Calculated properties

1. D024 ZrPd3 [P6_3/mmc]: vdW-DF3-opt1 density of states within about 0.4 eV of the Fermi energy 0.206 states/eV per atom
2. SrZn11 [I41/amd]: HSE03 density of states within about 0.4 eV of the Fermi energy 0.184 states/eV per atom
3. ordered Sn0.2Ge0.8 [I4_1/a], In atom occupying a Sn lattice site (In_{Sn}), 1-in-6 replacement: HISS density of states within about 0.4 eV of the Fermi energy 0.137 states/eV per atom
4. Al4 C6 Nb3 [R-3m]: r2SCAN+SOC density of states within about 0.4 eV of the Fermi energy 0.229 states/eV per atom
5. FeNi6Ge [P4/mmm], Pt substituting for Fe, 1 in 4: optB86b-vdW density of states within about 0.4 eV of the Fermi energy 0.996 states/eV per atom, spin polarization P close to the Fermi level -30.34 %, total spin magnetic moment of the cell 16.95 μ_B, maximum local spin moment 2.871 μ_B
6. Ga6 La1 Ni2 Pt2 [Amm2]: LDA density of states within about 0.4 eV of the Fermi energy 0.389 states/eV per atom
7. BaPd2Al3 [P6/mmm], Ag substituting for Pd, 1 in 12: HSE06 density of states within about 0.4 eV of the Fermi energy 0.514 states/eV per atom
8. L12 TaCo3 [Pm-3m], Y atom occupying a Ta lattice site (Y_{Ta}), 1-in-8 replacement: PBEsol density of states within about 0.4 eV of the Fermi energy 1.192 states/eV per atom
9. Ni1 Pt2 Y3 [P2_1/m], neutral Pt-on-Ni antisite (Pt_{Ni}), 24 atoms per supercell: vdW-DF3-opt2 density of states within about 0.4 eV of the Fermi energy 0.639 states/eV per atom
10. Au1 Mg2 Y1 [F-43m], neutral vacancy on the Y sublattice (V_{Y}), 32 atoms per supercell: PBEsol density of states within about 0.4 eV of the Fermi energy 0.600 states/eV per atom
11. Al2 Ga1 Mg1 Zn1 [I4mm]: LDA density of states within about 0.4 eV of the Fermi energy 0.237 states/eV per atom
12. Ir1 Mg3 Y3 Zn2 [P31m], neutral C interstitial (C_{i}), 27 atoms per supercell: HSE06 density of states within about 0.4 eV of the Fermi energy 0.650 states/eV per atom